Compound & Space group & Theory & Remark & Ca2HfZrSb4–Ca2HfZrP4 mixing energy (P2/m endmembers as reference) [meV/atom] \\
\hline
Ca2HfZrSb2P2 & P2/m & DFT-LDA & doubtful: it includes the strain energy of another functional's geometry & 112.1 \\